With rev-vdW-DF2, we obtain for SiClI(a) → SiCl(a) + I(a) on the Si-terminated (112) face of the tetragonal polymorph of MoSi$_2$ (remark: this method missed its lab check) an activation barrier from the adsorbed reactant of 0.06 eV.

With RPBE//rev-vdW-DF2, we obtain for the elementary step CH$_3$CHO* + * → CH$_3$CO* + H* on Rh(111) (remark: the saddle is mainly another motion than the bond's breaking) an activation barrier from the adsorbed reactant of 0.15 eV and an energy of the transition state relative to the gas-phase reactant of 0.17 eV.

Calculations on the reaction SiH3Br* → SiH3* + Br* on Si-terminated tetragonal WSi2(112) with optB88-vdW//rev-vdW-DF2 (remark: the same calculation in rev-vdW-DF2 missed its lab check) yield an activation barrier from the adsorbed reactant of 0.24 eV and an energy of the transition state relative to the gas-phase reactant of -0.21 eV.

With r2SCAN+rVV10//rev-vdW-DF2, we obtain for the elementary step CH$_2$CH(O)CHC* + * → CHCH(O)CHC* + H* on Ir(111) (remark: the same calculation in rev-vdW-DF2 missed its lab check) an activation barrier from the adsorbed reactant of 0.70 eV.

With r2SCAN+rVV10//rev-vdW-DF2, we obtain for the elementary step CH$_3$CH$_2$CH$_2$C* + * → CH$_3$CH$_2$CHC* + H* on Ni(111) (remark: the same calculation in rev-vdW-DF2 missed its lab check) an activation barrier from the adsorbed reactant of 0.69 eV.

With optB88-vdW//rev-vdW-DF2, we obtain for CH$_3$CH(CH$_2$)NC(CH$_3$)N(a) → CH$_3$C(N)NCH(CH$_2$)CH$_2$(a) + H(a) on CoAl(110)-Al/Co (remark: the same calculation in rev-vdW-DF2 missed its lab check) an activation barrier from the adsorbed reactant of 1.17 eV.

Calculations on the reaction WO(Cp)* → W(Cp)* + O* on W(110) with optB88-vdW//rev-vdW-DF2 (remark: the same calculation in rev-vdW-DF2 missed its lab check; the barrier may be too low, as DFT didn't follow the whole path) yield an activation barrier from the adsorbed reactant of 0.82 eV.

With optB88-vdW//rev-vdW-DF2, we obtain for the reaction Mo(CH2CHCH2)(Cp)* → Mo(CH2CHCH2)* + (Cp)* on Mo(110) (remark: the same calculation in rev-vdW-DF2 missed its lab check; close to its periodic image, so may depend on the cell's size; DFT didn't follow the whole path) an activation barrier from the adsorbed reactant of 0.92 eV.

With optB88-vdW//rev-vdW-DF2, we obtain for the detachment of one carbon atom from a C4* star to form CCC* and C* on Ru(0001) (star-C4: three bare carbon atoms around a fourth) (remark: the same calculation in rev-vdW-DF2 missed its lab check) an activation barrier from the adsorbed reactant of 0.67 eV.

With r2SCAN+rVV10//rev-vdW-DF2, we obtain for SiCl$_4$* → SiCl$_3$* + Cl* on Si-terminated TiSi(210) (b < c < a) (remark: the same calculation in rev-vdW-DF2 missed its lab check) an activation barrier from the adsorbed reactant of 0.41 eV and an energy of the transition state relative to the gas-phase reactant of -0.17 eV.

With RPBE//rev-vdW-DF2, we obtain for the reaction Co(EtCp)* → Co(cyclo[C(CHCH3)CHCHCHCH])* + H* on Co(0001) (remark: the barrier may be too low, as DFT didn't follow the whole path) an activation barrier from the adsorbed reactant of 1.56 eV.

With r2SCAN+rVV10//rev-vdW-DF2, we obtain for the reaction Cu(dmap)2* → Cu(CH3N(CH3)CH2C(CH3)O)(dmap)* + H* on Al-terminated θ-CuAl2(001) precovered with 3.8 CH3 per nm² (1.83 nm² cell, dmap: 1-dimethylamino-2-propoxide) (remark: the same calculation in rev-vdW-DF2 missed its lab check on clean surfaces' barriers; the surface itself rearranges; the layer rearranges into a higher form than its reference, and a lower one may exist; the barrier may be too high, as the path starts above the reactants' lowest state; the search may have missed a lower arrangement of the layer) an activation barrier from the adsorbed reactant of 1.88 eV.

With RPBE//rev-vdW-DF2, we obtain for the reaction Ru(C6H6)(chd)* → Ru(C6H6)* + chd* on Ru/Si-terminated CsCl-type RuSi(110) (chd: 1,3-cyclohexadiene) (remark: only an estimate, as no saddle converged; the reactant is unbound in this method, so this means little) an activation barrier from the adsorbed reactant of 3.18 eV.

With RPBE//rev-vdW-DF2, we obtain for the reaction Ti(CH3CH(CH3)O)(NH2)* → Ti(CH3CH(CH3)O)(NH)* + H* on N/Ti-terminated TiN(100) (remark: the barrier may be too low, as DFT didn't follow the whole path) an activation barrier from the adsorbed reactant of 0.84 eV.

Calculations on the surface reaction Mo(NH$_3$)Cl$_2$(ads) → Mo(NH$_3$)Cl(ads) + Cl(ads) on the Mo/N-terminated (001) plane of β-Mo$_2$N with optB88-vdW//rev-vdW-DF2 (remark: the same calculation in rev-vdW-DF2 missed its lab check) yield an activation barrier from the adsorbed reactant of 0.45 eV.

With optB88-vdW//rev-vdW-DF2, we obtain for SiClF(a) → SiCl(a) + F(a) on CoSi(100)-Co/Si (remark: the same calculation in rev-vdW-DF2 missed its lab check) an activation barrier from the adsorbed reactant of 0.65 eV.

Calculations on the reaction Co(iPr-amd)2* → Co(iPr-amd)* + iPr-amd* on Si-terminated CoSi2(111) (iPr-amd: N,N'-diisopropylacetamidinate) with rev-vdW-DF2 (remark: this method missed its lab check; the barrier may be far too high, as the path may not begin at the reactant's lowest pose; DFT didn't follow the whole path) yield an activation barrier from the adsorbed reactant of 1.11 eV and an energy of the transition state relative to the gas-phase reactant of -1.53 eV.

Calculations on the reaction Ru(dmbd)(CO)3* → Ru(CO)3* + dmbd* on Al-terminated RuAl(100) (dmbd: 2,3-dimethylbutadiene) with optB88-vdW//rev-vdW-DF2 (remark: the same calculation in rev-vdW-DF2 missed its lab check; DFT didn't follow the whole path) yield an activation barrier from the adsorbed reactant of 0.38 eV and an energy of the transition state relative to the gas-phase reactant of -1.06 eV.

With RPBE//rev-vdW-DF2, we obtain for the reaction Pt(CH3)2(Cp)* → Pt(CH3)(Cp)* + CH3* on Si-terminated PtSi(011) (axes b < a < c) (remark: the barrier may be far too high, as the path may not begin at the reactant's lowest pose) an activation barrier from the adsorbed reactant of 0.57 eV.

Calculations on the reaction Ta(N(CH3)2)3(NH2)* → Ta(N(CH3)2)2(NH2)* + N(CH3)2* on N-terminated ε-TaN(10-11) with optB88-vdW//rev-vdW-DF2 (remark: the same calculation in rev-vdW-DF2 missed its lab check) yield an activation barrier from the adsorbed reactant of 0.58 eV.

With RPBE//rev-vdW-DF2, we obtain for SiI$_3$CH$_2$CHCH$_2$(a) → SiI$_2$CH$_2$CHCH$_2$(a) + I(a) on NiSi(111)-Ni/Si an activation barrier from the adsorbed reactant of 0.67 eV and an energy of the transition state relative to the gas-phase reactant of 0.24 eV.

With RPBE//rev-vdW-DF2, we obtain for CH$_3$CH(a) → CH$_3$C(a) + H(a) on IrAl(110)-Al/Ir an activation barrier from the adsorbed reactant of 0.66 eV.

With optB88-vdW//rev-vdW-DF2, we obtain for the reaction SiHOCH3* → SiOCH3* + H* on Si-terminated TaSi2(10-12) (remark: the same calculation in rev-vdW-DF2 missed its lab check; the surface itself rearranges) an activation barrier from the adsorbed reactant of 0.21 eV.

With RPBE//rev-vdW-DF2, we obtain for the reaction IrH(PF3)3* → IrH(PF3)2* + PF3* on Si-terminated IrSi(011) (axes b < a < c) an activation barrier from the adsorbed reactant of 0.82 eV.

Calculations on the reaction RhH(PF3)3* → RhH(PF3)2* + PF3* on Al/Rh-terminated RhAl(110) with r2SCAN+rVV10//rev-vdW-DF2 (remark: the same calculation in rev-vdW-DF2 missed its lab check) yield an activation barrier from the adsorbed reactant of 0.92 eV.

With RPBE//rev-vdW-DF2, we obtain for the reaction SiHF3* → SiHF2* + F* on Si-terminated NiSi2(111) an activation barrier from the adsorbed reactant of 1.37 eV and an energy of the transition state relative to the gas-phase reactant of 1.45 eV.

Calculations on the reaction SiI2CH3* → SiICH3* + I* on Si-terminated Mo3Si(110) with RPBE//rev-vdW-DF2 yield an activation barrier from the adsorbed reactant of 0.20 eV.

Calculations on the reaction AlH3(N(CH3)3)* → AlH2(N(CH3)3)* + H* on Al/Ni-terminated NiAl(110) precovered with 8.5 CO per nm² (lateral cell area: 0.94 nm²) with r2SCAN+rVV10//rev-vdW-DF2 (remark: the same calculation in rev-vdW-DF2 missed its lab check on clean surfaces' barriers; the saddle has no imaginary mode on a rigid slab; the layer rearranges into a higher form than its reference, and a lower one may exist) yield an activation barrier from the adsorbed reactant of 0.28 eV, an energy of the transition state relative to the gas-phase reactant of -0.79 eV and an energy of the transition state less that on the clean surface, both relative to the gas of 1.47 eV.

Calculations on the reaction BC* → B* + C* on Al-terminated γ-TiAl(110) with rev-vdW-DF2 (remark: this method missed its lab check) yield an activation barrier from the adsorbed reactant of 1.25 eV.

With r2SCAN+rVV10//rev-vdW-DF2, we obtain for AlH(CH$_3$)$_2$Cl(a) → AlH(CH$_3$)Cl(a) + CH$_3$(a) at the Al-terminated Al$_3$Ta(110) surface (remark: the same calculation in rev-vdW-DF2 missed its lab check) an activation barrier from the adsorbed reactant of 0.49 eV.

With r2SCAN+rVV10//rev-vdW-DF2, we obtain for Al(CH$_3$CH(CH$_2$)CH$_3$)3Br* → Al(CH$_3$CH(CH$_2$)CH$_3$)3* + Br* on the Al-terminated Al$_3$Ti(110) surface (remark: the same calculation in rev-vdW-DF2 missed its lab check) an activation barrier from the adsorbed reactant of 0.56 eV.

Calculations on the reaction ZnCl* → Zn* + Cl* on Cu(111) with optB88-vdW//rev-vdW-DF2 (remark: the same calculation in rev-vdW-DF2 missed its lab check) yield an activation barrier from the adsorbed reactant of 0.24 eV.